Computed values

compound  symmetry  system  functional  remark  result
baddeleyite-type hafnium(IV) oxide  -  Sn–Ti complex (Sn_Hf–Ti_Hf), charge +1, spin 1/2, about C1 symmetry, nucleus: O with 1 Ti at 2.06 Å, 1 Hf at 2.23 Å and 1 Sn at 2.27 Å, with the most spin  DD-PBE0 on HSE06 geometries  -  isotropic ¹⁷O hyperfine coupling a -45.2 MHz; axial ¹⁷O hyperfine coupling b (A∥ = a + 2b) -121 MHz; quadrupole coupling eQVzz/h of ¹⁷O -13.3 MHz; net spin on the atom (in its Voronoi cell) 0.817 electrons
H interstitial near the Si(110) interface with SiO2  -  1.3 Å deep into amorphous SiO2 (interface 1), Q = +1 bonded to 2 Si, Q = -1 bonded to 1 Si, Fermi level at the Si valence band maximum, with respect to H2 molecules  HSE06  one site in one model; its depth differs with its charge; not checked against measurements  formation energy (charge +1) 0.44 eV
germanium  -  Hg on a lattice site (Hg_Ge), at the measured lattice, charge 0, spin 1, about C3v symmetry, nucleus: Ge with 4 Ge at 2.45 Å, 6.19 Å from the atom with the most spin, mean of 6 alike  HSE06  the ground state is unsure; probably depends on the cell's size; sensitive to the k-mesh; the isotropic part lacks core polarization  isotropic ⁷³Ge hyperfine coupling a -1.82 MHz; axial ⁷³Ge hyperfine coupling b (A∥ = a + 2b) -1.12 MHz
amorphous InZnO_x (In/Zn = 1/3)  -  11 O atoms (those within 4 Å of the defect) at an O vacancy (charge +2; the missing O was bonded to 1 In and 2 Zn; nearest metals Zn at 2.2 Å, In at 2.2 Å, Zn at 2.2 Å, Zn at 2.5 Å and Zn at 2.8 Å)  r²SCAN  not checked against measurements; a learned potential made the glass; without the cell's charged background, about 0.2 eV higher per unit of positive charge  mean initial-state O 1s binding-energy shift (relative to the same atoms without the defect) 0.12 eV
gallium mononitride  -  W on the Ga site (W_Ga), charge +2, spin 1/2, about Cs symmetry, nucleus: Ga with 4 N at 1.91 to 2.06 Å, 3.2 Å from the atom with the most spin, mean of 2 alike  PBEsol on HSE06 geometries  the isotropic part lacks core polarization  isotropic ⁶⁹Ga hyperfine coupling a 37.5 MHz; axial ⁶⁹Ga hyperfine coupling b (A∥ = a + 2b) 1.38 MHz
Hf0.5Zr0.5O2 (polar orthorhombic Pca2₁) doped with Gd on 6.25% of the cation sublattice and charge-balanced by vacancies on 1.56% of O sites  -  +2% biaxial strain relative to the polar phase's (001) plane, lowest-energy orientation for this phase, one Hf15Zr15Gd2O63 SQS cell  LDA  not checked against measurements  shortest edge of the pseudocubic cell 4.950 Å; middle edge of the pseudocubic cell 5.115 Å; longest edge of the pseudocubic cell 5.317 Å
amorphous silicon nitride with excess silicon and 13 at.% incorporated H (SiN:H, simulated as Si52N56H16)  -  one Ar atom, at one cell's bottleneck, in a ring of 6 Si and 5 N atoms, centred 0.92 Å from the nearest atom of the undisturbed glass, closest contact Ar to N 2.52 Å  r²SCAN+rVV10  the glass is a bond-switching model; bonds of the glass change  length of the hop over the barrier 4.4 Å; largest net move of an atom of the glass in the hop over the barrier 1.2 Å; barrier of that single hop from its shallower side (at coarser settings) 0.48 eV; barrier of that single hop from its deeper side (at coarser settings) 2.82 eV
clean rutile SnO2 (110) surface  -  ordered monolayer of the phosphonic acid C11H26NO3P (R-PO(OH)2 → RPO3H* + H*, R = 11-aminoundecyl, H* on a surface anion), 3.11 molecules per square nanometre, with 2 in the computational cell  r²SCAN+rVV10 on rev-vdW-DF2 geometries  this kind of calculation missed its lab check; sensitive to the slab's thickness; such changes were mostly too negative; a proton has passed between the heads, so the equation gives their average form  change in work function on coating (the step in the vacuum level, with no band bending) -1.40 eV
OH-terminated α-cristobalite SiO2(101) with 4.9 single Si-OH groups per nm²  -  band of the bend of OH bonded to Si (mixed with the Si-O stretch of OH bonded to Si; motion of the slab's own bonds; the higher in wavenumber of 2 such; 2 modes per cell) at the reacting site before the step O-SiMe3* + SiCl4 → O-SiCl3* + SiMe3Cl (earlier: SiMe3(NMe2) binds at O-H and loses NMe2 as HNMe2), cell area 1.6 nm²  HSE06-D3(BJ)  not checked against measurements  infrared intensity (per cell, field normal to the surface) 17 km/mol
diffusion of the Si self-interstitial along the coincidence interface of B20 CoSi(001) with bcc Ta(110)  -  coincidence lattice with 6:15 surface cells, θ = 1°, ε(Ta) = 2.7%, -3.2%  PBEsol  the same calculation in r2SCAN missed its lab check; an idealized interface; not relaxed in its magnetic state; the interface was relaxed in a higher electronic state  migration barrier (along [100]) 1.71 eV; migration barrier (along [010]) 1.71 eV
hafnium(III) nitride  Fm-3m  Os diffusion via vacancies, at a Hf lattice site with a paired Hf vacancy, rich limits bounded by the pure elements or by spontaneously forming vacancies, no competing compounds included  optB86b-vdW on r²SCAN geometries  the same calculation in r2SCAN missed its lab check; diffusion in real samples may be far faster  activation energy of diffusion with equilibrium vacancies (Hf-rich) 4.26 eV; activation energy of diffusion with equilibrium vacancies (N-rich) 2.60 eV
reaction of CoCl2 with SiH2Cl2 to form Co(SiHCl2)Cl and HCl in the gas phase  -  -  ωB97X-D3(BJ)  a ground state's spin is unsure; an atom bridges the metal and another atom in the product  Co-Si distance (new bond in the first product) 2.33 Å; Co-Si Mayer bond order (new bond in the first product) 0.85; Hirshfeld charge on the Co in the first product 0.34 e
oxygen at the Σ5 (210)[001] symmetric tilt grain boundary in fcc aluminum  -  solute coverage of one atom per 0.89 nm²  r²SCAN  only its sign was checked against measurements  Rice-Wang change in the work of separation per solute atom (negative if embrittling) (solute left where the cleavage finds it) -0.29 eV; change in the work of separation per area (solute left where the cleavage finds it) -0.05 J/m²
clean strained Si(001)-(2×1), ε∥ = −3.0%  -  reaction In (second layer) + Si (top layer) → In (top layer) + Si (second layer) (direct exchange between the top two layers; the two bonded atoms swap places directly, with no adatom or vacancy to help), 2.22 nm² surface cell  r²SCAN+rVV10  the surface rearranged as it relaxed  zero-point correction to the activation barrier (from an intermediate) -0.04 eV; zero-point correction to the reaction energy 0.01 eV
InGaZnO4 with an amorphous structure  -  O atom (bonded to 1 Ga and 3 Zn; 2.44 Å from the defect) at an O vacancy with one H 3.5 Å away (charge -1; as H on metal; the missing O was bonded to 3 In and 1 Zn; the metals nearest to the vacant site are Zn at 1.5 Å, Zn at 1.7 Å, Zn at 1.8 Å, Zn at 2.4 Å and Zn at 3.2 Å)  LAK on r²SCAN geometries  such values missed their lab check; a learned potential made the glass; metals trap two of the electrons, and in HSE06 such forms are almost never as stable as charge +1; includes a lasting rearrangement of the glass  quadrupole coupling C_Q of ¹⁷O 3.23 MHz
theta-Al2O3  C2/m  Hf on Al's site next to Hf on Al's site, charge +1, spin 1/2, on the Al site with 6 O at a mean 1.93 Å and the Al site with 6 O at a mean 1.93 Å, about Cs symmetry  HSE06  -  net spin on all the Al atoms 0.03 electrons; net spin on all the Hf atoms 0.69 electrons; net spin on all the O atoms 0.28 electrons
β-trisilicon tetranitride  -  Tc on the Si site (Tc_Si), total spin moment of 1 μB in the -2 charge state and 0 μB in the -3 charge state, with a metastable structure in the -2 charge state  r²SCAN  one charge is never the lowest (negative U); such energies were too low in their lab check  vertical emission energy if radiative (electron capture at charge -2) 1.34 eV; vertical photoionization energy (electron release from charge -3) 2.85 eV; vertical emission energy if radiative (hole capture at charge -3) 2.14 eV; vertical photoionization energy (hole release from charge -2) 3.65 eV
monolayer MoS2, with one top S in 16 missing  -  reaction ZnEt2 → ZnEt* + Et* (dissociative adsorption), 1.40 nm² surface cell  r²SCAN+rVV10  a structure isn't fully relaxed  length of the new Zn-S bond in the product 2.47 Å; length of the new C-Mo bond in the product 2.52 Å
bare hexagonal La2O3(0001)  -  ordered monolayer of the thiol C18H38S (R-SH → RS* + H*, R = octadecyl, H* on a surface anion), 2.99 molecules per square nanometre, with 2 in the computational cell  optB88-vdW on rev-vdW-DF2 geometries  this kind of calculation missed its lab check; such changes were mostly too negative; includes a rearrangement of the surface  change in work function on coating (the step in the vacuum level, with no band bending) -0.26 eV
amorphous InGaZnO_x (In/Ga/Zn molar ratio 2/3/1)  -  In atom (bonded to 6 O; 3.94 Å from the defect) at an O vacancy (charge +2; the missing O was bonded to 2 In, 1 Ga and 1 Zn; nearest metals In at 2.3 Å, In at 2.6 Å, Zn at 2.7 Å, Ga at 2.7 Å and In at 3.4 Å)  r²SCAN  such values missed their lab check, which had only other elements; a learned potential made the glass  quadrupole coupling C_Q of ¹¹⁵In 261 MHz; field-gradient asymmetry η 0.49
gaseous Sn(NMe2)2  -  name: bis(dimethylamido)tin  G0W0@ωB97X-D3(BJ)//ωB97X-D3(BJ)  -  binding energy of occupied level 1 (counted from the highest, with levels of like energy grouped) 7.7 eV
zirconium interstitial in hydrogenated silicon nitride glass (SiN:H), 20 at.% hydrogen  -  total charge +3, EF halfway between the band edges, sample mean over cells with the metal at each cell's lowest-energy site  HSE06 on r²SCAN geometries  not checked against measurements; the glass is a bond-switching model  solution energy (against a free Zr atom) -3.86 eV
gas-phase ligand exchange Ru(MeCp)2 + Al(CH3)3 → Ru(MeCp)(CH3) + Al(MeCp)(CH3)2  -  -  transition-state theory with Eckart tunneling on ωB97M-V//ωB97X-D3(BJ)  not checked against measurements; in ωB97M-V at 300 °C it's limited by the products' separation, so only an upper bound; one step's saddle wasn't found in DFT  log10 of the rate constant in cm³ molecule⁻¹ s⁻¹ (100 °C, high-pressure limit) -49.2; log10 of the rate constant in cm³ molecule⁻¹ s⁻¹ (200 °C, high-pressure limit) -40.3; log10 of the rate constant in cm³ molecule⁻¹ s⁻¹ (300 °C, high-pressure limit) -34.4; log10 of the rate constant in cm³ molecule⁻¹ s⁻¹ (400 °C, high-pressure limit) -30.3
pristine platinum (111) substrate  -  surface Pt atom (bonded to 9 Pt, and to C of the adsorbate; 0.1 Å above the adsorbate-free surface's top heavy atom; one of 2 alike) beside intact adsorbed acetylacetone (enol), 0.94 nm⁻² coverage  PBEsol ΔSCF on r²SCAN+rVV10 geometries  its lab check passed, but had no case like this  core-level Pt 4f7/2 binding energy (from the Fermi level, calibrated to one measured line) 71.26 eV; core-level Pt 4f7/2 binding-energy shift (relative to the substrate's own line) 0.19 eV
bare TiO2 anatase (101) surface  -  Cl atom (bonded to Si) of intact adsorbed SiHCl3, 0.86 nm⁻² coverage  HSE06 ΔSCF on r²SCAN+rVV10 geometries  not checked against measurements; at best metastable, as a reacted form is lower  core-level Cl 2p3/2 binding-energy shift (relative to Cl bonded to Si in gaseous SiHCl3) -0.41 eV
C-type yttrium sesquioxide  -  Sb on the Y site (Sb_Y), charge +1, spin 1/2, on the Y site with 6 O at a mean 2.28 Å, about C3 symmetry, nucleus: Y with 6 O at 2.24 to 2.32 Å, 4.02 Å from the atom with the most spin, mean of 3 alike  HSE06  this charge is never the stable one; the isotropic part lacks core polarization  principal ⁸⁹Y hyperfine value (smallest in size) -2.89 MHz; principal ⁸⁹Y hyperfine value (middle in size) -2.94 MHz; principal ⁸⁹Y hyperfine value (largest in size) -4.01 MHz
Aurivillius-phase SrBi2Ta2O9  Cmc21  C on O's site, on the 8b site with 1 Ta neighbours at a mean 1.89 Å  r²SCAN with HSE06 band edges  an unsure finite-size correction; the host's gap is unsure  transition level above valence band (+6/-2) 3.00 eV; transition level below conduction band (+6/-2) 0.76 eV
gas-phase dissociative ionization e⁻ + AsMe2(NEt2) → AsMe(NEt2) + CH3⁺ + 2 e⁻  -  -  B2GP-PLYP-D3(BJ)//ωB97X-D3(BJ)  not checked against measurements  thermochemical threshold energy at 0 K 12.27 eV
bare (110) surface of rutile GeO2  -  etch step CF4(g) → CF3 (on 1 O) + F (on 1 Ge) (CF4 breaking its C-F bond), 1.07 nm² surface cell  rev-vdW-DF2//r²SCAN+rVV10  not checked against measurements; sensitive to the slab's thickness  adsorption energy before reaction (negative if bound) -0.29 eV; reaction energy (from the separated reactants to the product) -1.24 eV
Mo/o-HfO2/Mo stack in short circuit ((001)-oriented Pca2_1 film, (110)-oriented metal)  -  8 cation planes thick, bcc Mo strained to fit the film, abrupt single-domain model, polarization counted from cubic fluorite, with 1/2 O removed for each outermost cation at its top interface, at the bottom electrode  TASK on r²SCAN+rVV10 geometries  the same calculation in r2SCAN+rVV10 missed its lab check; includes any change in the interface's bonding  change in the electron barrier on polarization switching (pointing away from the electrode minus toward it) -0.79 eV
an O vacancy holding one H in amorphous Ga-Zn oxide (Ga:Zn = 2:1)  -  mean over sites  r²SCAN + transition-state theory  a learned potential made the glass; not checked against measurements  log10 of the lowest-barrier hop's rate per second (charge +1, H moves among the metals, at 100 °C) -11.3; log10 of the lowest-barrier hop's rate per second (charge +1, H moves among the metals, at 400 °C) -0.4
elemental silicon  -  B–N complex (B_Si–N_Si), overall spin moment 0 μB when the defect charge is 0, 1 μB when it is -1  HSE06  such values missed their lab check  emission width at 0 K (hole capture at charge -1) 0.13 eV